AlNbO₄ (aluminum niobate) in P4̄m2, no. 115 was studied in GW (G0W0@PBEsol), where its calculated band gap E_g equals 3.62 eV.
ordered Cd₀.₅Hg₀.₅S in P3m1, no. 156 (ordered P3m1 structure with 17% unlike-atom pairs) was studied in HSE06, where its calculated band gap E_g equals 1.08 eV.
Cu₂O₄SnZn in P3̄m1, no. 164 was studied in PBEsol, where its a-axis lattice constant equals 3.247 Å, its lattice constant c equals 11.44 Å, its D_calc equals 5.962 g cm⁻³, its mean nearest-neighbour distance equals 1.886 Å, its smallest first-neighbour distance of oxygen equals 1.761 Å and its longest O bond length in the first coordination shell equals 1.875 Å.
GeSiO4 in C2221 (+1.2% shear strain between [010] and [100]) was studied in PBE, where its calculated lowest direct band-gap energy E_dir equals 4.067 eV.
C₂Ge₂PbSi₃ in P3m1, no. 156 was studied in SCAN, where its electronic DOS in a window of about ±0.2 eV centered on the Fermi energy equals 0.158 states/eV per atom.
Within PBE+U, Ca₄GdGe₂Si in I4/mcm, no. 140 is found to have a largest on-site spin moment of 7.000 μB.
GaIn₂SSe₂ in Cm, no. 8 (under biaxial strain of +2.4% in the (100) plane) was studied in PBE+D3(BJ), where its a-axis lattice constant equals 19.63 Å, its cell length b equals 3.977 Å, its lattice constant c equals 9.543 Å, its D_calc equals 4.914 g cm⁻³, its mean nearest-neighbour distance equals 2.534 Å and its smallest first-neighbour distance of indium equals 2.542 Å.
An atomically thin sheet of ordered W₀.₅Mo₀.₅S₂ (uniaxial ΔL/L_0 = +1% along the in-plane direction orthogonal to a shortest lattice vector) was studied in CHGNet 0.3.0 (machine-learned potential), where its total energy per atom referenced to zero strain equals 0.448 meV per atom and its uniaxial stress (tension positive) equals 0.472 N/m.
CLi₄O₆Sn in C2, no. 5 (at a pressure of 16 GPa) was studied in AM05, where its volume equals 9.0 A^3/atom.
Within AM05, NaLuTi2O6 in Amm2 (at 2.5 GPa) (remark: doubtful: the k-points may have missed a band edge, or a crossing of bands) is found to have an electron effective mass of 1.71 m_e.
SnGeSi2O8 in P3 was studied in MACE-MPA-0 (machine-learned potential) (remark: without LO-TO splitting), where its highest phonon wavenumber at q = 0 (without LO–TO splitting) equals 1115 1/cm.
CsTlCl₃ (cesium thallium trichloride) in Fm3̄m, no. 225 (+2% axial strain in the [110] direction) was studied in LDA, where its electron effective mass equals 0.28 m_e.
LiC in Immm was studied in PBE, where its electron effective mass equals 0.60 m_e.
Within LDA, PtInGa in F-43m is found to have a heat of formation of -0.46 eV atom⁻¹.
Within rigid-ion Morse (force field), CoZnO2 in P3m1 (-0.75% biaxial strain in the (0001) plane) (remark: not the ground state) is found to have a total energy per atom referenced to zero strain of 0.727 meV per atom and a mean in-plane normal stress in the tension-positive convention of -1.331 GPa.
Hf₂PtS₄Se₂ in P3̄m1, no. 164 was studied in LDA, where its volume equals 20.4 A^3/atom.
Within PBE0@PBE, ordered Ta₁.₅Nb₀.₅O₅ in Pm, no. 6 (under biaxial strain of +2% in the (001) plane) is found to have a calculated lowest direct band-gap energy E_dir of 5.470 eV.
Cd₂Sb₂O₇ (cadmium pyroantimonate) in Fd3̄m, no. 227 (+1% axial strain in the [001] direction) was studied in PBEsol (remark: doubtful: the differences between the cells may be largely numerical noise or rounding), where its hole eff. mass (directional harmonic avg.) equals 2.752 m_e.
RuW in P4/mmm, no. 123 was studied in PET-OMat-S (machine-learned potential), where its polycrystalline shear modulus in the Voigt-Reuss-Hill approximation equals 124.4 GPa, its Hill-averaged Young's modulus equals 326.7 GPa, its elastic stiffness constant C11 equals 494.3 GPa, its elastic stiffness constant C12 equals 134.7 GPa, its elastic stiffness constant C13 equals 234.3 GPa and its elastic stiffness constant C33 equals 422.8 GPa.
Within PET-OMAD-S+D3(BJ) (machine-learned potential), Ta2O5 in Pmm2 (-3% biaxial strain in the (001) plane) is found to have a total energy per atom referenced to zero strain of 25.27 meV per atom and a mean in-plane normal stress in the tension-positive convention of -11.14 GPa.
CdMnS₃Zn in Imm2, no. 44 was studied in PBEsol, where its longest Zn bond length in the first coordination shell equals 2.339 Å.
Within PBEsol, CdZnTe2 in P3m1 is found to have a volume of 31.0 A^3/atom.
Within r²SCAN, Al₆NbW in Cmmm, no. 65 is found to have an incompressibility of 149 GPa.
Co₃IrSi₄ in R3, no. 146 (+1% axial strain in the [0001] direction) was studied in GFN1-xTB (tight binding), where its lowest zone-centre optic mode frequency (negative when imaginary) equals 120.2 1/cm.